DFT results

chlorinated m-HfO$_2$($\bar{1}$11) with 9.2 Cl/nm², reaction Hf(Me2amd)2* + 2 Cl* → Hf vacancy + HfCl2(Me2amd)2(g) (Me2amd = N,N'-dimethylacetamidinate) at a top Hf atom (originally bonded to 4 O and 3 Cl), A = 1.31 nm² per surface cell; r²SCAN+rVV10 (remark: not checked against measurements; includes the strain of a crowded layer; may include a rearrangement of the surface); desorption energy of the etch product 2.09 eV